transition-state theory on HSE06-D3(BJ)//r2SCAN+rVV10 predicts that the reaction Ru(C6H6)(chd) → Ru(C6H6)* + chd (Ru(C6H6)(chd) = (benzene)(1,3-cyclohexadiene)ruthenium) on amorphous HfO2 with 6.7×10¹⁴ OH/cm² (1.19 nm² cell, gas at 10 Pa) (remark: r2SCAN+rVV10 missed its lab check on sticking probabilities; a higher saddle may lie on the way; a lower path may exist; a structure isn't fully relaxed; crowded by its periodic images; one patch of a glass that a learned potential made; the saddle covers only part of the step; the saddle may be that of another motion; with estimated vibrations) has a log10 of the net rate per site in s⁻¹ at 150 °C, ignoring competing reactions of -22.4, a log10 of the net rate per site in s⁻¹ at 250 °C, ignoring competing reactions of -16.2, a log10 of the net rate per site in s⁻¹ at 350 °C, ignoring competing reactions of -13.7 and a log10 of the net rate per site in s⁻¹ at 450 °C, ignoring competing reactions of -12.1.
transition-state theory on rev-vdW-DF2//r2SCAN+rVV10 predicts that the reaction O-H* + Ru(acac)2(CO)2 → O-Ru(acac)(CO)2* + Hacac (Ru(acac)2(CO)2 = bis(acetylacetonato)dicarbonylruthenium) at a full inhibitor layer of bis(dimethylamino)dimethylsilane (bound by SiMe2(NMe2)2 + H* → SiC4H12N* + C2H7N; 2.1 per nm²), less one molecule per cell, on amorphous SiO2 with 4.1×10¹⁴ OH/cm² (1.45 nm² cell, gas at 10 Pa) (remark: not checked against measurements; one patch of a glass that a learned potential made; the reference layer relaxed to a lower form; the slab has a lower form; with estimated vibrations) has a log10 of the net rate per site in s⁻¹ at 150 °C, ignoring competing reactions of -14.8, a log10 of the net rate per site in s⁻¹ at 250 °C, ignoring competing reactions of -12.6 and a log10 of the net rate per site in s⁻¹ at 350 °C, ignoring competing reactions of -11.0.
transition-state theory on HSE06-D3(BJ)//r2SCAN+rVV10 predicts that the reaction N-H* + HfCl4 → N-HfCl3* + HCl at a full inhibitor layer of butyltrihydroxysilane (bound by Si(nBu)(OH)3 + NH2* → SiC4H11O3* + NH3; 3.4 per nm²), less one molecule per cell, on amorphous Si3N4 with surface densities of 4.3 NH2 and 4.3 NH per nm² (1.16 nm² cell, gas at 10 Pa) (remark: not checked against measurements; an unconfirmed saddle; its edge-sharing tetrahedra may be unusually reactive; one patch of a glass that a learned potential made; the reference layer relaxed to a lower form; the separated products may be too high; the slab has a lower form; with estimated vibrations) has a log10 of the net rate per site in s⁻¹ at 150 °C, ignoring competing reactions of -11.5, a log10 of the net rate per site in s⁻¹ at 250 °C, ignoring competing reactions of -6.1 and a log10 of the net rate per site in s⁻¹ at 350 °C, ignoring competing reactions of -2.7.
transition-state theory on rev-vdW-DF2//r2SCAN+rVV10 gives the reaction AlCl3 → AlCl2* + Cl* at a full inhibitor layer of (dimethylamino)trimethylsilane (bound by SiMe3(NMe2) → SiC5H14N* + ½ H2; 2.0 per nm²) on clean tungsten (110) surface (1.48 nm² cell, gas at 10 Pa) (remark: not checked against measurements; from a constrained structure, not a true saddle; other bonds change too; the inhibitors move aside, over an unknown barrier; the top may be a constrained point on the way into the layer; with estimated vibrations) a log10 of the net rate per site in s⁻¹ at 150 °C, ignoring competing reactions of 4.2, a log10 of the net rate per site in s⁻¹ at 250 °C, ignoring competing reactions of 4.2 and a log10 of the net rate per site in s⁻¹ at 350 °C, ignoring competing reactions of 3.6.
transition-state theory on rev-vdW-DF2//r2SCAN+rVV10 predicts that the reaction Hf(NMe2)4 → C8H23HfN4* + H* (by C-H scission; Hf(NMe2)4 = tetrakis(dimethylamido)hafnium) at a full inhibitor layer of butanal (bound by butanal → C4H7O* + ½ H2; 5.9 per nm²), less one molecule per cell, on bare Mo(110) (1.54 nm² cell, gas at 10 Pa) (remark: not checked against measurements; a product has no bond to the surface, and might desorb; assumes that the H is carried off; with estimated vibrations) has a log10 of the net rate per site in s⁻¹ at 150 °C, ignoring competing reactions of -24.1, a log10 of the net rate per site in s⁻¹ at 250 °C, ignoring competing reactions of -20.7 and a log10 of the net rate per site in s⁻¹ at 350 °C, ignoring competing reactions of -18.3.
transition-state theory on optB88-vdW//r2SCAN+rVV10 gives the reaction HfCp2Cl2 → Hf(C5H5)2Cl* + Cl* (HfCp2Cl2 = dichlorobis(cyclopentadienyl)hafnium) at a full inhibitor layer of butanethiol (bound by BuSH → C4H9S* + ½ H2; 5.7 per nm²) on clean ruthenium (0001) surface (1.57 nm² cell, gas at 10 Pa) (remark: not checked against measurements; a surface atom is drawn up, over an unknown barrier; from a constrained structure, not a true saddle; the final products' energy is unknown; the inhibitors move aside, over an unknown barrier; with estimated vibrations) a log10 of the net rate per site in s⁻¹ at 150 °C, ignoring competing reactions of -59.4, a log10 of the net rate per site in s⁻¹ at 250 °C, ignoring competing reactions of -48.5 and a log10 of the net rate per site in s⁻¹ at 350 °C, ignoring competing reactions of -41.0.
transition-state theory on ωB97M-V//r2SCAN+rVV10 predicts that the reaction WF6 → WF5* + F* at a full inhibitor layer of acetic acid (bound by AcOH + OH* → C2H3O2* + H2O; 5.4 per nm²) on amorphous Al2O3 with 7.2 OH per nm² (1.11 nm² cell, gas at 10 Pa) (remark: not checked against measurements; from a constrained structure, not a true saddle; one patch of a glass that a learned potential made; other bonds change too; the product can fall back, so it assumes a further step that takes 1 s; the reference layer relaxed to a lower form; the slab has a lower form; with estimated vibrations) has a log10 of the net rate per site in s⁻¹ at 250 °C, ignoring competing reactions of -16.3, a log10 of the net rate per site in s⁻¹ at 400 °C, ignoring competing reactions of -15.4 and a log10 of the net rate per site in s⁻¹ at 550 °C, ignoring competing reactions of -14.9.
transition-state theory on optB88-vdW//r2SCAN+rVV10 gives the reaction [C5H7O2]* + Ru(EtCp)2 → EtCp* + [C5H7O2]Ru(EtCp)* (Ru(EtCp)2 = bis(ethylcyclopentadienyl)ruthenium) at a full inhibitor layer of acetylacetone (enol) (bound by Hacac → C5H7O2* + ½ H2; 3.4 per nm²) on bare TiN(100) (1.78 nm² cell, gas at 10 Pa) (remark: not checked against measurements; a structure isn't fully relaxed; a surface atom is drawn up, over an unknown barrier; from a constrained structure, not a true saddle; its electronic state is in doubt; the final products' energy is unknown; with estimated vibrations) a log10 of the net rate per site in s⁻¹ at 150 °C, ignoring competing reactions of -84.2, a log10 of the net rate per site in s⁻¹ at 250 °C, ignoring competing reactions of -68.3 and a log10 of the net rate per site in s⁻¹ at 350 °C, ignoring competing reactions of -57.5.
transition-state theory on rev-vdW-DF2//r2SCAN+rVV10 gives the reaction [C4H9S]* + Hf(NMe2)4 → NMe2* + [C4H9S]Hf(NMe2)3 (Hf(NMe2)4 = tetrakis(dimethylamido)hafnium) at a full inhibitor layer of butanethiol (bound by BuSH + OH* → C4H9S* + H2O; 2.7 per nm²) on amorphous TiO2 with 4.1×10¹⁴ OH/cm² (1.46 nm² cell, gas at 10 Pa) (remark: not checked against measurements; no saddle was found; one patch of a glass that a learned potential made; the adsorbed product is only the whole precursor, with a bridging ligand; the products lie above the transition state; with estimated vibrations) a log10 of the net rate per site in s⁻¹ at 150 °C, ignoring competing reactions of 1.7, a log10 of the net rate per site in s⁻¹ at 250 °C, ignoring competing reactions of 2.0 and a log10 of the net rate per site in s⁻¹ at 350 °C, ignoring competing reactions of 2.2.
transition-state theory on optB88-vdW//r2SCAN+rVV10 predicts that the reaction [C4H9S]* + Ru(dmbd)(CO)3 → [C4H9S]Ru(dmbd)(CO)2* + CO (Ru(dmbd)(CO)3 = tricarbonyl(2,3-dimethylbutadiene)ruthenium) at a full inhibitor layer of butanethiol (bound by BuSH → C4H9S* + ½ H2; 6.1 per nm²) on clean copper (111) surface (1.48 nm² cell, gas at 10 Pa) (remark: not checked against measurements; from a constrained structure, not a true saddle; the final products' energy is unknown; with estimated vibrations) has a log10 of the net rate per site in s⁻¹ at 150 °C, ignoring competing reactions of -86.9, a log10 of the net rate per site in s⁻¹ at 250 °C, ignoring competing reactions of -71.0 and a log10 of the net rate per site in s⁻¹ at 350 °C, ignoring competing reactions of -60.1.